crystal  space group  system  functional  remark  approx. W share of PDOS(E_F) [%]  approx. N share of PDOS(E_F) [%]  approx. Si share of PDOS(E_F) [%]
W2N  I41/amd  randomly placed Si atoms on W sites, 3.1 per 100 lattice sites, or 5% of the W sites  r2SCAN on PBEsol geometries  many defects may have changed form on relaxing  93  7  1